First-principles data

* Ru2VGe (Fm-3m): GGA-PBEsol volume 13.2 Å³/atom